Formula	Space group	Case	Theory	Remark	Result
Mg4Cu2Zn (0001)	#166	7.0 Å thick film	r2SCAN+D3(BJ)-ATM	-	surface energy 1.0 J/m²
ZrFeSb (10-10)	#186	11.2 Å thick film	GAM	doubtful: it includes the strain energy of another functional's geometry	surface energy 1.2 J/m²
Cu4LaSb3O4S2Se2	#107	-	vdW-DF-cx	doubtful: the gap is so narrow that the bands may be inverted	mean electron effective mass 0.17 electron masses
V2MoB4 (100)	#71	7.5 Å thick film	DFT-HSE06	doubtful: it includes the strain energy of another functional's geometry	surface energy 3.7 J/m²
GaAl3P2Sb2	Cm	(010) surface, 8.2 Å film	DFT-HSE06	-	surface energy 0.7 J/m²
Mg2CuNiGe2 (010)	#72	18.5 Å thick film	DFT-HSE06	-	work function 3.8 eV
Th2N2S	P-3m1	-	DD-RSH-CAM	-	calculated widest gap near the Fermi level 2.757 eV; calculated gap between filled and empty levels 2.757 eV
Cu3AgAl4O8	#166	-	DFT-HSE06	-	volume 10 Å³ per atom
Cu3Co2Pt4	#12	-	GAM	-	density of states within about 0.4 eV of the Fermi level 0.985 states/eV per atom; spin polarisation near the Fermi level -67.00 %; largest spin moment on one atom 2.093 μB
Sc3RuCoGa4	#143	Ga-site Cd (Cd_Ga) (4-fold site), 1/12 substitution	MGGAC	-	density of states within about 0.4 eV of the Fermi level 0.527 states/eV per atom
GeSi6	I41/amd	As substituting for Si (site 2 of 3), 4.17% As	DFT-HSE06	-	calculated widest gap near the Fermi level 0.551 eV; calculated gap between filled and empty levels 0.000 eV
CdSiPAs (010)	#9	4.1 Å thick film	DFT-HSE06	-	mean distance to the nearest neighbour 2.302 Å; distance between the film's outermost nuclei 3.327 Å; shortest distance between two atoms 2.161 Å
ThBi	#74	Bi-site Ge (Ge_Bi) (next to 4 Bi and 8 Th), 1/16 substitution	DFT-PBEsol	-	density of states within about 0.4 eV of the Fermi level 0.960 states/eV per atom
PdAu2Sn2Sb2 (010)	#12	10.6 Å thick film	PET-OMAD-S (machine-learned potential)	-	surface energy 0.8 J/m²
Tl3Sb2AsTe6	#12	-	SevenNet-l3i5 (machine-learned potential)	-	transverse speed of sound in a polycrystal 1.306 km/s; elastic Debye temperature 134.7 K
Mg2Ga (0001)	#194	7.2 Å thick film	optB86b-vdW	doubtful	density of states within about 0.2 eV of the Fermi level 0.508 states/eV per atom
In2Al5As5Sb2	#8	neutral missing Sb atom (V_Sb) (site 2 of 2), 42-atom host supercell, chemical potentials taken from the elemental phases	r2SCAN+D4	doubtful: it includes the strain energy of another functional's geometry	formation energy 3.6 eV
Mg5Sc3 (100)	#139	12.6 Å thick film	DFT-HSE06	doubtful: it includes the strain energy of another functional's geometry	surface energy 1.0 J/m²
InSn	P-6m2	(11-20) surface, 9.7 Å film	DFT-HSE06	doubtful: it includes the strain energy of another functional's geometry	surface energy 0.4 J/m²
SrMnTeO6 (11-20)	#149	10.2 Å thick film	DFT-HSE06	-	calculated band gap 3.1 eV
MnFeB2 (010)	#38	4.3 Å thick film	DFT-PBEsol	-	work function 4.7 eV
Pd2InO4	#15	In-site Ga (Ga_In), 1/4 substitution	DFT-r2SCAN	-	substitution energy 0.3 eV
Ba2YbBiO6	#148	neutral missing O atom (V_O), 30-site supercell	DFT-r2SCAN	doubtful	density of states within about 0.4 eV of the Fermi level 1.276 states/eV per atom
ZrTa5Nb4 (101)	#123	9.7 Å thick film	DFT-PBEsol	-	surface energy 2.5 J/m²
Ti8N4O	#115	N-site Cl (Cl_N) (site 2 of 3), 1/8 substitution	AM05+U	-	density of states within about 0.4 eV of the Fermi level 0.616 states/eV per atom
Cd2HgTe3 (100)	#31	4.6 Å thick film	r2SCAN+rVV10	-	ionization potential 5.4 eV
YPd3Ga4	#123	-	DFT-r2SCAN	-	density of states within about 0.4 eV of the Fermi level 0.453 states/eV per atom
Ga7P4As2Sb	#8	neutral missing P atom (V_P) (site 2 of 4), 42-site supercell	DFT-r2SCAN	-	mean outward shift of the defect site's first shell of neighbours -0.558 Å; largest shift of a host atom 2.314 Å
Y3Sc2InN6	C2/m	-	DD-r2SCANH	-	calculated widest gap near the Fermi level 1.782 eV; calculated gap between filled and empty levels 1.782 eV
ZnInAsSe (11-20)	#160	16.7 Å thick film	DFT-PBEsol	-	ionization potential 5.1 eV
Li2MgIn (110)	#225	11.7 Å thick film	DFT-PBEsol	-	work function 3.8 eV
In2CoNiSb2	-	film, in (11-20) orientation,, film thickness ~9 Å, {110}-oriented with respect to the parent cubic axes	optPBE-vdW	-	density of states within about 0.2 eV of the Fermi level 0.624 states/eV per atom